First-principles data

PBE gives SiGe2 (C2221) (remark: doubtful: it includes the strain energy of another functional's geometry) a ΔE_mix vs. P43212 Ge and P43212 Si of 29.09 meV atom⁻¹.